HSE06 predicts that Ga-site Pd in wurtzite GaN (P63mc, hexagonal) (charge -1, spin 1, about Cs symmetry, nucleus: Ga with 4 N at 1.90 to 1.96 Å, 3.24 Å from the atom with the most spin, mean of 2 alike) has a ⁶⁹Ga nuclear quadrupole coupling eQV_zz/h of -13.1 MHz, a η of 0.23, a Voronoi spin population of the atom of 0.002 electrons, a PAW-sphere s spin population of the atom of -0.002 electrons, an atomic p spin population ρ_p (PAW sphere) of -0.002 electrons and a d contribution to the site's PAW-sphere spin magnetisation of 0.004 electrons.